First-principles data

## Zn2AlGa3O8 (R-3m)
r²SCAN+D3(BJ)-ATM results
lowest optical phonon at the zone centre (negative if imaginary): 134.4 cm⁻¹
mean electronic relative permittivity: 3.673
long-wavelength refractive index (mean over directions): 1.916
birefringence (extraordinary less ordinary index): -0.021

## SrTa2S5O (Cm), ε_[001] = +2%, uniaxial
PBEsol results
lowest optical phonon at the zone centre (negative if imaginary): -39.25 cm⁻¹